{"compound": "Si(110) covered with hydrogen except at the reacting site", "system": "band of the antisymmetric stretch of H bonded to Ge and Si (one mode per cell) at the reacting site after the step GeH3* → GeH* + H2(g) (at two bonded surface atoms (Si-GeH3 and Si-H)), simulation cell of 1.3 nm²", "method": "rev-vdW-DF2", "remark": "the product may have lower forms", "band position (harmonic approximation) [1/cm]": 1466}
{"compound": "α-cristobalite SiO2(101) surface with 4.9 NH2/nm²", "system": "band of the rock of CH3 bonded to C (mixed with the rock of CH3 bonded to N; rock of CH2 bonded to C and N; the highest in wavenumber of 4 such; one mode per cell) at the reacting site after the step N-H* + Hf(NEtMe)4 → N-Hf(NEtMe)3* + HNEtMe, simulation cell of 1.6 nm²", "method": "rev-vdW-DF2", "remark": "such values missed their lab check in r2SCAN+rVV10; one of several forms of this termination; the product may have lower forms", "band position (harmonic approximation) [1/cm]": 1187}